Calculated properties

formula & symmetry & functional & cell length a [Å] & b [Å] & c [Å] & theoretical density [g/cm3] & nearest-neighbor distance averaged over all atoms [Å] & lattice angle β of the conventional cell [degrees] \\
\hline
monoclinic Pt$_2$AuAg$_8$ & C2/m, no. 12 & DFT (r2SCAN) & 14.69 & 4.087 & 6.368 & 13.01 & 2.832 & 104.4 \\